Computed values

[r2SCAN+rVV10] AsEu4Se3 [I4/mmm]: free-carrier plasma energy without interband screening = 1.42 eV, minimum unscreened plasma energy over polarizations = 1.23 eV, energy of the lowest plasmon mode = 11.86 eV, solar absorptance at zero transmittance = 77 %, T_vis of a 10 nm film = 69 %, hyperbolic bandwidth = 0.00 eV
[r2SCAN] magnesium zinc sulfide MgZnS2 [Cm]: Zn 3d PDOS per atom integrated over occupied states = 10, occupied Zn 3d band centre relative to the VBM = -5.64 eV, S 3p PDOS per atom integrated over occupied states = 5.4, occupied S 3p band centre relative to the VBM = -1.87 eV